compound	space group	case	functional	remark	highest zone-center phonon [cm⁻¹]
Cd3SnS3Se	R3m	on the lattice of Pb3SnS3Se	DFT-PBEsol	doubtful: a control may not isolate what it is meant to, or may not be quite as described; without LO-TO splitting	216
GeBi4Te7	P-3m1	-3% biaxial strain in the (0001) plane	rVV10	without LO-TO splitting	148
Na2TeBr3Cl3	Cm, No. 8	-	DFT-PBEsol	without LO-TO splitting	265
Cr2O	P-3m1, No. 164	-	SevenNet-l3i5 (machine-learned potential)	not the ground state; without LO-TO splitting	334